Calculated properties

crystal, space group, theory, bulk modulus B_0 [GPa], observed
ilmenite-type LiNbO3, R-3, DFT (PBE), 82, "LiNbO3 (R3c): bulk modulus = 115.4 GPa (single crystal, 298 K, constant E, Reuss value from measured single-crystal elastic constants)"
Ag1 Au1 K4 P2, C2/m, DFT (PBEsol), 26, -
fcc Ir, Fm-3m, DFT (PBEsol), 391, bulk modulus = 362 GPa
RuCuAl4, I422, PET-OMAD-S (machine-learned potential), 98, -
Mg6 Si1 Sn2, Immm, PET-OMat-S (machine-learned potential), 45, -
β-yttrium pyrosilicate, -, MACE-MPA-0 (machine-learned potential), 133, "Y2Si2O7 (γ, P21/c): bulk modulus = 112 GPa (ceramic)"
antimony tribromide (SbBr3), C2/m, DFT (LDA), 17, -
Mo1 S6 Ti1 W1, P3m1, rev-vdW-DF2, 60, -
Cd1 Mg1 O3 Zn1, Cm, SevenNet-l3i5 (machine-learned potential), 110, -
germanium(IV) nitride (Ge3N4), I-43d, PET-OMat-S+D3(BJ) (machine-learned potential), 187, "Ge3N4 (γ, spinel, Fd-3m): bulk modulus = 295 GPa (equation of state)"
Cu3 Nb1 S1 Se3, R3m, DFT (PBE), 36, -
Al2 Co1 Cu1, P4/mmm, MACE-MPA-0 (machine-learned potential), 157, -